Computed values

When Co<sub>i</sub> in 4H-silicon carbide (P6<sub>3</sub>mc, no. 186) (net spin 1 μB at charge 0 and 0 μB at charge -1) is calculated with HSE06 (remark: one charge is never the lowest (negative U)), the offset ΔQ of the potential energy curve minima for charge states 0 and -1 is 0.78 amu^½ Å and the peak atomic displacement for the 0/-1 charge-state pair is 0.05 Å.
When Cr<sub>Zr</sub> in monoclinic zirconia (net spin 1 μB at charge +1 and 2 μB at charge 0) is calculated with HSE06, the offset ΔQ of the potential energy curve minima for charge states +1 and 0 is 2.87 amu^½ Å and the peak atomic displacement for the +1/0 charge-state pair is 0.26 Å.
When Co on Ga's site in wurtzite GaN (P63mc) (net spin 4 μB at charge 0 and 3 μB at charge -1) is calculated with r2SCAN, the offset ΔQ of the potential energy curve minima for charge states 0 and -1 is 0.81 amu^½ Å and the peak atomic displacement for the 0/-1 charge-state pair is 0.07 Å.
When Se<sub>O</sub> in monoclinic hafnium oxide (P2<sub>1</sub>/c, no. 14) (on the O site with 3 Hf neighbours at a mean 2.08 Å, net spin 0 μB at charge +4 and 1 μB at charge +3, in a metastable form at charge +4) is calculated with HSE06 (remark: it has rearranged away from the named sites; one charge is never the lowest (negative U)), the offset ΔQ of the potential energy curve minima for charge states +4 and +3 is 4.69 amu^½ Å and the peak atomic displacement for the +4/+3 charge-state pair is 0.48 Å.
When the Bi<sub>Si</sub>-Zn<sub>Si</sub> complex in silicon (net spin 1 μB at charge 0 and 0 μB at charge -1) is calculated with HSE06, the offset ΔQ of the potential energy curve minima for charge states 0 and -1 is 1.33 amu^½ Å and the peak atomic displacement for the 0/-1 charge-state pair is 0.08 Å.
We ran HISS on a vacancy of O next to a vacancy of Zn in InGaZnO4 (P2/m) (with its cations ordered, on the O site with 2 Ga + 2 Zn neighbours at a mean 1.99 Å, net spin 0 μB at charge +2 and 1 μB at charge +1, in a metastable form at charge +1) (remark: one charge is never the lowest (negative U)) and found that its offset ΔQ of the potential energy curve minima for charge states +2 and +1 is 4.35 amu^½ Å and its peak atomic displacement for the +2/+1 charge-state pair is 0.33 Å.
When vacant O site near the junction of Si<sub>2</sub>N<sub>2</sub>O with the (001) surface of Si (1.8 Å into the amorphous Si2N2O from interface 2, at a site bonded to 2 Si) is calculated with HSE06 (remark: one site in one model; a lower state of another sort isn't counted; this method missed its lab check; includes rebonding), the total mass-weighted displacement, +1/0 is 11.7 amu^½ Å.
We ran DD-r2SCAN on Re<sub>Si</sub> in zinc-blende SiGe (an ordered alloy, net spin 1 μB at charge 0 and 0 μB at charge -1) and found that its offset ΔQ of the potential energy curve minima for charge states 0 and -1 is 0.75 amu^½ Å and its peak atomic displacement for the 0/-1 charge-state pair is 0.03 Å.
We ran DD-r2SCAN on Se<sub>O</sub> in α-quartz silica (net spin 1 μB at charge +1 and 0 μB at charge 0) and found that its offset ΔQ of the potential energy curve minima for charge states +1 and 0 is 1.79 amu^½ Å and its peak atomic displacement for the +1/0 charge-state pair is 0.12 Å.
We ran HSE06 on extra H atom at an interstitial site near the amorphous Al<sub>2</sub>O<sub>3</sub>/amorphous InGaZnO<sub>4</sub> interface (5.2 Å into the amorphous Al2O3 from interface 2, bonded to 1 O at charge +1, bonded to 3 Al at charge -1) (remark: one site in one model; one charge is only metastable; its depth differs with its charge; this method missed its lab check; includes rebonding) and found that its total mass-weighted displacement, +1/-1 is 10.1 amu^½ Å.
We ran r2SCAN on As<sub>Si</sub> in beta-silicon nitride (P6<sub>3</sub>/m, no. 176) (net spin 1 μB at charge -4 and 0 μB at charge -5) (remark: it has rearranged away from the named sites; one charge is never the lowest (negative U); an unsure charge correction) and found that its offset ΔQ of the potential energy curve minima for charge states -4 and -5 is 2.46 amu^½ Å and its peak atomic displacement for the -4/-5 charge-state pair is 0.21 Å.
When a near-interface arsenic vacancy at the Al<sub>2</sub>O<sub>3</sub>/In<sub>0.5</sub>Ga<sub>0.5</sub>As(001) interface with cation termination (7.9 Å into the In0.5Ga0.5As from interface 2, the lower cation-terminated (001) face of In0.5Ga0.5As against Al2O3, at a site bonded to 2 Ga + 2 In) is calculated with HSE06 (remark: one site in one model; one charge is only metastable; this method missed its lab check; includes rebonding), the total mass-weighted displacement, +3/+1 is 18.5 amu^½ Å.
When Ni<sub>Zn</sub> in zinc selenide (net spin 2 μB at charge 0 and 1 μB at charge -1) is calculated with HSE06, the offset ΔQ of the potential energy curve minima for charge states 0 and -1 is 2.33 amu^½ Å and the peak atomic displacement for the 0/-1 charge-state pair is 0.10 Å.
We ran DD-r2SCAN on Ru on Al's site in wurtzite AlN (P63mc) (net spin 0 μB at charge +1 and 1 μB at charge 0) and found that its offset ΔQ of the potential energy curve minima for charge states +1 and 0 is 1.17 amu^½ Å and its peak atomic displacement for the +1/0 charge-state pair is 0.16 Å.
When Cu<sub>Hf</sub> in HZO (Pc, no. 7) (net spin 3 μB at charge 0 and 2 μB at charge -1) is calculated with DD-r2SCAN (remark: the same atoms are lower as another defect; the spin is unsure), the offset ΔQ of the potential energy curve minima for charge states 0 and -1 is 3.35 amu^½ Å and the peak atomic displacement for the 0/-1 charge-state pair is 0.21 Å.
We ran HSE06 on Ca on Al's site in alpha-Al2O3 (R-3c) (net spin 1 μB at charge 0 and 0 μB at charge -1) and found that its offset ΔQ of the potential energy curve minima for charge states 0 and -1 is 1.68 amu^½ Å and its peak atomic displacement for the 0/-1 charge-state pair is 0.16 Å.